Computed values

| formula | case | method | scissile Y–Cl bond distance [Å] | Mayer bond order (MBO) of the Y–Cl bond cleaved during the reaction | scissile H–O bond distance [Å] | Mayer bond order (MBO) of the H–O bond cleaved during the reaction | separation of the yttrium and oxygen atoms between which the reaction forms a bond [Å] | yttrium-oxygen bond order from Mayer analysis for the bond that the reaction forms |
|---|---|---|---|---|---|---|---|---|
| gas-phase adduct of YCl3 with CH3OH preceding protonolysis to Y(CH3O)Cl2 and HCl | calculated as a singlet | ωB97X-D3(BJ) | 2.46 | 0.95 | 0.97 | 0.94 | 2.30 | 0.31 |